Formula; Space group; Theory; Remark; Result
Y2HgO4; C2/m; r2SCAN meta-GGA; -; compression modulus 122 GPa
trigonal Ba24Zr5ReO36; P-3, trigonal; HSE06 hybrid DFT; -; computed band gap 2.50 eV
monoclinic Mg2ZnSe2S; P2_1, monoclinic; r2SCAN+rVV10; -; compression modulus 59 GPa
monoclinic Ca4RhSn; C2/c, monoclinic; r2SCAN+rVV10; the magnetic order is undecided; magnetization M 0.05 μB/atom
orthorhombic BaAg2Te2 (101); Pnma, orthorhombic; r2SCAN meta-GGA; -; E_surf 0.43 J m⁻²
orthorhombic La3Zn2Sn2; Immm, orthorhombic; DFT (PBEsol); -; "ρ_calc 6.79 g/cm^3; signed distance to the hull of all other phases (positive above) 13 meV atom⁻¹; electronic DOS g(EF) 0.77 per eV per atom"
monoclinic Ba8La15TiO32; C2/m, monoclinic; r2SCAN meta-GGA; -; cell volume per atom 20.1 Å³/atom
inverse spinel magnesium orthostannate; Imma, orthorhombic; r2SCAN meta-GGA; -; "shear modulus 75 GPa; tensile modulus 192 GPa"